Calculated properties

Task: estimate the r2SCAN+U result for NiSc₃O₆ (space group R3̄, No. 148).
Answer: atomic volume 11 Å³ per atom

Q: What does r²SCAN give for ScSiCN (space group P6₃mc, No. 186)?
A: The atomic volume is 11 Å³ per atom.

Q: What does r2SCAN+rVV10 give for β-InSe?
A: The atomic volume is 30 Å³ per atom.

Task: estimate the r2SCAN+rVV10 result for BaMn₂As₂ (space group I4/mmm, No. 139).
Answer: atomic volume 23 Å³ per atom

Task: estimate the r2SCAN+U result for AgCuFeO2ClF (space group P4/nmm).
Answer: atomic volume 14 Å³ per atom

Task: estimate the r²SCAN result for Rb₂NiO₃ (space group Cmcm, No. 63).
Answer: atomic volume 20 Å³ per atom

Task: estimate the r2SCAN+U+rVV10 result for VSiF7 (space group P-1).
Answer: atomic volume 14 Å³ per atom

Q: What does r²SCAN give for Zr₃In₂B₄ (space group P3̄m1, No. 164)?
A: The atomic volume is 15 Å³ per atom.